Computed values

Zn₄S₂SeTe (space group C2/m, monoclinic) was studied in PET-OMat-S (machine-learned potential), where its min. optical phonon freq. at Γ (imag. as negative) equals -71.18 cm⁻¹.